ScPtAl (Pnma, No. 62) by SevenNet-l3i5 (machine-learned potential) => frequency of the lowest Γ-point optical mode (negative values denote imaginary frequencies) 41.34 cm-1